Computed values

dissociative electron capture by gaseous CoOBr to give CoO⁻ and atomic bromine; PBE0-D3(BJ)//ωB97X-D3(BJ) (remark: not checked against measurements; a ground state's spin is unsure); thermochemical threshold energy at 0 K: 2.00 eV
gas-phase dissociative ionization e⁻ + SiF4(NHMe2) → SiF4 + HNMe2⁺ + 2 e⁻; r2SCAN-D4//ωB97X-D3(BJ) (remark: not checked against measurements); thermochemical threshold energy at 0 K: 8.51 eV
dissociative electron attachment to gas-phase BF(NH3) giving B(NH3)⁻ (a weakly bound complex of fragments) + F; CCSD(T)//ωB97X-D3(BJ) (remark: not checked against measurements); thermochemical threshold energy at 0 K: 3.64 eV
gas-phase dissociative electron attachment e⁻ + MoCpH(CO)3 → MoH(CO)3⁻ + Cp; B2GP-PLYP-D3(BJ)//ωB97X-D3(BJ) (remark: not checked against measurements); thermochemical threshold energy at 0 K: 2.13 eV
gas-phase dissociative ionization e⁻ + ZnMe(nBu) → ZnMe⁺ + nBu + 2 e⁻; B2GP-PLYP-D3(BJ)//ωB97X-D3(BJ) (remark: not checked against measurements); thermochemical threshold energy at 0 K: 10.11 eV
electron-impact ion-pair formation from gas-phase SnHBr giving SnH⁺ and Br⁻; PBE0-D3(BJ)//ωB97X-D3(BJ) (remark: not checked against measurements); thermochemical threshold energy at 0 K: 7.43 eV
electron-impact ion-pair formation from gas-phase SiBr2I2 giving SiBr2I⁺ and I⁻; r2SCAN-D4//ωB97X-D3(BJ) (remark: not checked against measurements); thermochemical threshold energy at 0 K: 7.32 eV
gas-phase electron-impact dissociative ionization SeBr(NH2) + e⁻ → NH2⁺ + SeBr + 2e⁻; B2GP-PLYP-D3(BJ)//ωB97X-D3(BJ) (remark: not checked against measurements); thermochemical threshold energy at 0 K: 13.56 eV
gas-phase ion-pair formation e⁻ + BMe2(NSi2H6) → BMe2⁺ + NSi2H6⁻ + e⁻; ωB97M-V//ωB97X-D3(BJ) (remark: not checked against measurements); thermochemical threshold energy at 0 K: 8.71 eV
gas-phase dissociative electron attachment e⁻ + MnMe → Mn + CH3⁻; ωB97M-V//ωB97X-D3(BJ) (remark: not checked against measurements; a ground state's spin is unsure); thermochemical threshold energy at 0 K: 1.13 eV
electron-induced heterolysis SiF(OH) → SiF⁺ + OH⁻ in the gas phase; PBE0-D3(BJ)//ωB97X-D3(BJ) (remark: not checked against measurements); thermochemical threshold energy at 0 K: 11.27 eV
electron-attachment-induced cleavage of vapor-phase PtCl3 into neutral PtCl2 and the atomic chlorine anion; PBE0-D3(BJ)//ωB97X-D3(BJ) (remark: not checked against measurements); thermochemical threshold energy at 0 K: -1.60 eV
gas-phase dissociative ionization e⁻ + Hf(MeCp)(NMe2)3 → Hf(MeCp)(NMe2)2⁺ + NMe2 + 2 e⁻; B2GP-PLYP-D3(BJ)//ωB97X-D3(BJ) (remark: not checked against measurements); thermochemical threshold energy at 0 K: 9.09 eV
electron-impact ion-pair formation from gas-phase RuO2I giving RuOI⁺ and O⁻; B2GP-PLYP-D3(BJ)//ωB97X-D3(BJ) (remark: not checked against measurements; a ground state's spin is unsure); thermochemical threshold energy at 0 K: 12.92 eV
gas-phase dissociative electron attachment e⁻ + GeCl3(dmp) → GeCl3 + dmp⁻, dmp: 3-dimethylaminopropyl; r2SCAN-D4//ωB97X-D3(BJ) (remark: not checked against measurements); thermochemical threshold energy at 0 K: 3.20 eV
Cl atom loss on electron ionization of gaseous CH2ClCH2Cl leaving a rearranged CH2ClCH2⁺ cation and 2 free electrons, parent molecule: 1,2-dichloroethane; PBE0-D3(BJ)//ωB97X-D3(BJ); thermochemical threshold energy at 0 K: 11.17 eV